First-principles data

Formula	Symmetry	Functional	Remark	Magnetic moment [μB/atom]
TiMn3RuP4	C2/m	r2SCAN+rVV10	-	0.0
SrMgPF	P4/nmm	r2SCAN+rVV10	-	0.0
OsAgSr$_{3}$O$_{6}$	R$\bar{3}$c, No. 167	DFT (r2SCAN)	-	0.0
CoRh2	Pnma	DFT (r2SCAN)	-	1.1
RhFeGe	P$\bar{6}$2m, No. 189	DFT (r2SCAN)	-	1.0
Zn$_{3}$CuO$_{3}$	P4/nmm, No. 129	DFT (r2SCAN)	-	0.0
WCuNO$_{6}$	P1, No. 1	r2SCAN+rVV10	-	0.0
Ca$_{3}$Li$_{3}$NaB$_{21}$AsF	P4/mmm, No. 123	r2SCAN+rVV10	-	0.0
UAgSmO$_{5}$	Cc, No. 9	DFT (r2SCAN)	4f moments left out	0.0
InMoO6	P-1	r2SCAN+rVV10	the magnetic order is undecided	0.1
Re$_{2}$Mo$_{3}$C$_{4}$	P6$_{3}$/mmc, No. 194	DFT (r2SCAN)	-	0.0
Al$_{2}$MgSe$_{4}$	I$\bar{4}$2m, No. 121	r2SCAN+rVV10	-	0.0
MgSe	P42/mmc	DFT (r2SCAN)	-	0.0
GaBiO$_{3}$	Cm, No. 8	r2SCAN+rVV10	-	0.0
RbBC7	Ama2	r2SCAN+rVV10	-	0.0
B6Sb	R-3m	r2SCAN+rVV10	-	0.0
Li2Rh	Fm-3m	DFT (r2SCAN)	-	0.0
PdTe4	C2/m	r2SCAN+rVV10	-	0.0
Be$_{3}$N$_{2}$	Pmma, No. 51	DFT (r2SCAN)	-	0.0
anti-PbCl2-type Cs$_{2}$Se	-	DFT (r2SCAN)	-	0.0
Al$_{2}$Si	Cmcm, No. 63	DFT (r2SCAN)	-	0.0
Mo$_{3}$TiB$_{8}$	P6/mmm, No. 191	DFT (r2SCAN)	-	0.0
TaNF$_{2}$	P2$_{1}$/m, No. 11	r2SCAN+rVV10	-	0.0
HfInAuO$_{5}$	P2$_{1}$, No. 4	r2SCAN+rVV10	-	0.0